Calculated properties

When gaseous MoCl5(OH) (name: pentachloro(hydroxo)molybdenum) is calculated with CCSD(T)//ωB97X-D3(BJ) (remark: not checked against measurements; a large triples correction), the adiabatic ionization potential with rearrangement of the cation is 9.20 eV, the vertical EA is 4.30 eV and the anion VDE is 4.68 eV. When gaseous BCl(hfac) (name: chloro(hexafluoroacetylacetonato)boron) is calculated with ωB97M-V//ωB97X-D3(BJ) (remark: not checked against measurements), the adiabatic IP is 7.89 eV. When gaseous WCl5(NiPr2) (name: pentachloro(diisopropylamido)tungsten) is calculated with r2SCAN-D4//ωB97X-D3(BJ) (remark: not checked against measurements; the ion is at best metastable), the adiabatic IP is 8.27 eV. When gaseous CrO(NEtMe)2 (name: bis(ethylmethylamido)oxochromium) is calculated with ωB97M-V//ωB97X-D3(BJ) (remark: not checked against measurements; spin-contaminated), the adiabatic IP is 7.08 eV. When gaseous Sc(NH2)(OEt) (name: amido(ethoxo)scandium) is calculated with ωB97M-V//ωB97X-D3(BJ) (remark: not checked against measurements), the adiabatic IP is 5.62 eV. When gaseous Sc(OH)(OiPr) (name: hydroxo(isopropoxo)scandium) is calculated with ωB97M-V//ωB97X-D3(BJ) (remark: not checked against measurements), the adiabatic IP is 5.71 eV. We ran CCSD(T)//ωB97X-D3(BJ) on gaseous Ni(O2CH)2 (name: bis(formato)nickel) (remark: not checked against measurements; a ground state's spin is unsure; spin-contaminated) and found that its adiabatic IP is 9.77 eV. We ran r2SCAN-D4//ωB97X-D3(BJ) on gaseous Co(SiH3)(CO) (name: carbonyl(silyl)cobalt) (remark: not checked against measurements) and found that its adiabatic ionization potential with rearrangement of the cation is 7.48 eV. When gaseous SeMe(tBu) (name: (tert-butyl)(methyl)selenium) is calculated with ωB97M-V//ωB97X-D3(BJ) (remark: not checked against measurements), the adiabatic IP is 7.92 eV. We ran ωB97M-V//ωB97X-D3(BJ) on gaseous PtMe2(NH2) (name: amidodimethylplatinum) (remark: not checked against measurements) and found that its adiabatic IP is 7.36 eV.